Computed values

Calculations on Cu Σ5 (001) twist GB (fcc) with S (solute swapped for a Cu atom 1.1 Å from the plane of the boundary, one per 0.64 nm² of boundary area) with DFT (r2SCAN) (remark: this method missed its lab check) yield a segregation energy ΔE_seg from a bulk Cu substitutional site (negative if bound) of -0.70 eV.